Computed values

| Formula | System | Functional | Remark | ⁷⁵As isotropic hfcc [MHz] | Axial component T of the As-75 hyperfine tensor (A∥ = a_iso + 2T) [MHz] |
|---|---|---|---|---|---|
| GaAs | Au_Ga, charge +1, spin 3/2, about C3v symmetry, nucleus: As with 3 Ga at 2.45 to 2.46 Å and 1 Au at 2.52 Å, 2.52 Å from the atom with the most spin, mean of 3 alike | HSE06 | the ground state is unsure; the isotropic part lacks core polarization; in a test radical the isotropic part was over 25% off the all-electron value | 19.0 | 28.1 |